DFT results

1. MgGa₂SnN₄ (No. 25): PBEsol (remark: doubtful) hole eff. mass (directional harmonic avg.) 1.208 m₀
2. Sr₂CaRhS₆ (No. 14): SCAN+rVV10 mean density of states in a window of roughly ±0.4 eV centred on EF 0.423 states/eV per atom